rev-vdW-DF2 predicts that NH2 adsorbed on Rh(111) precovered with 3.0 PF3 per nm² (1.01 nm² cell) has a shortest bond from adsorbate N to surface Rh of 2.06 Å and a N-H bond length within the adsorbate of 1.03 Å.